Calculated properties

hexagonal In2Se (0001) surface in P6_3/mmc, 16.9 Å thick layer by DFT-PBEsol → work function 3.59 eV
tetragonal RhAl4Ge (110) surface in I4_1/amd, 4.2 Å thick layer by DFT-r2SCAN → work function 4.68 eV